rev-vdW-DF2 predicts that CrB-type AlZr (remark: not checked against measurements) has a free energy of formation at 200 °C from harmonic phonons of -0.447 eV/atom, a free energy of formation at 300 °C from harmonic phonons of -0.442 eV/atom and a free energy of formation at 400 °C from harmonic phonons of -0.437 eV/atom.
optB88-vdW//rev-vdW-DF2 predicts that Ru<sub>2</sub>P in Pnma (remark: not checked against measurements; has imaginary modes) has a free energy of formation from the elements (solid Ru + black phosphorus) at 200 °C, harmonic approximation of -0.340 eV/atom, a free energy of formation from the elements (solid Ru + black phosphorus) at 300 °C, harmonic approximation of -0.341 eV/atom and a free energy of formation from the elements (solid Ru + black phosphorus) at 400 °C, harmonic approximation of -0.343 eV/atom.
RPBE//rev-vdW-DF2 predicts that Ta<sub>2</sub>P in Pnnm (remark: not checked against measurements) has a free energy of formation from the elements (solid Ta + black phosphorus) at 200 °C, harmonic approximation of -0.705 eV/atom, a free energy of formation from the elements (solid Ta + black phosphorus) at 300 °C, harmonic approximation of -0.699 eV/atom and a free energy of formation from the elements (solid Ta + black phosphorus) at 400 °C, harmonic approximation of -0.692 eV/atom.
r2SCAN+rVV10//rev-vdW-DF2 gives ZnRh in Pm-3m (remark: not checked against measurements) a free energy of formation at 200 °C from harmonic phonons of -0.415 eV/atom, a free energy of formation at 300 °C from harmonic phonons of -0.411 eV/atom and a free energy of formation at 400 °C from harmonic phonons of -0.407 eV/atom.